First-principles data

- Rh self-diffusion along the coincidence interface of Rh(111) with bcc Ta(110), near-coincidence match 6:5, rotated through 19.5°, Ta layer strained in plane by -0.4% and -2.4%: RPBE (remark: the same calculation in r2SCAN missed its lab check; an idealized interface; metastable, as the host can rebuild around the defect) Rh monovacancy formation energy 1.46 eV